r²SCAN predicts that Ca3In2O6 (I4/mmm, no. 139) has an electron effective mass of 0.33 electron masses.
HSE06 predicts that NaLiBeGeSe4 (I-4, no. 82) (ε = +1% along [001], all other strain components zero) has an electron effective mass of 0.69 electron masses.
HSE06+D3 predicts that C7H5As (Pc, no. 7) has an electron effective mass of 2.02 electron masses.
r²SCAN predicts that Sn3ZnO4 (Amm2, no. 38) has an electron effective mass of 0.35 electron masses.
HSE06 predicts that MgCu2SiSSe3 (Cm, no. 8) has an electron effective mass of 0.20 electron masses.
PBEsol predicts that Mg4Mo3WN8 (Imm2, no. 44) has an electron effective mass of 0.59 electron masses.
r²SCAN+D3(BJ) predicts that In2Al2STe3 (P3m1, no. 156) (biaxially strained by +2% in the (0001) plane) has an electron effective mass of 0.18 electron masses.
r²SCAN+D3(BJ) predicts that C4H6N4O3Se2 (P-1, no. 2) (biaxially strained by -2.4% in the (100) plane) (remark: doubtful) has an electron effective mass of 4.12 electron masses.
r²SCAN+D3(BJ) gives C6H4N2O (P21/c, no. 14) (under 1 GPa) (remark: doubtful) an electron effective mass of 5.69 electron masses.
r²SCAN+D3(BJ) predicts that YGaO3 (P4mm) (on the lattice of BiGaO3) has an electron effective mass of 0.33 electron masses.
rev-vdW-DF2 predicts that C11H8BrN3O (P-1, no. 2) (remark: doubtful) has an electron effective mass of 3.33 electron masses.
r²SCAN gives Mo2RuTe4 (P-1) (remark: doubtful: the gap is so narrow that the bands may be inverted) an electron effective mass of 0.31 electron masses.